non-crystalline In-Zn oxide of metal composition In:Zn = 1:1, 14 O atoms (those within 4 Å of the defect) at an O vacancy holding one H (charge -1; as H on metal; the missing O was bonded to 1 In and 2 Zn; nearest metals Zn at 1.7 Å, In at 1.9 Å, Zn at 2.0 Å, Zn at 3.1 Å and Zn at 3.4 Å) | DFT (r2SCAN) (remark: not checked against measurements; a learned potential made the glass; it may ionize in a larger cell; metals trap two of the electrons, and in HSE06 such forms are almost never as stable as charge +1; without the cell's charged background, about 0.2 eV higher per unit of positive charge) | initial-state contribution to the mean oxygen 1s binding-energy shift from the same atoms in the absence of the defect -0.09 eV
amorphous Ga-Zn oxide (Ga:Zn = 5:1), 12 non-hydroxyl O atoms (those within 4 Å of the defect) at interstitial H (charge +1; as a hydroxyl; nearest metals Ga at 2.3 Å, Ga at 2.5 Å, Zn at 2.6 Å, Ga at 2.6 Å and Zn at 3.1 Å) | DFT (r2SCAN) (remark: not checked against measurements; a learned potential made the glass; without the cell's charged background, about 0.2 eV higher per unit of positive charge) | initial-state contribution to the mean oxygen 1s binding-energy shift from the same atoms in the absence of the defect 0.15 eV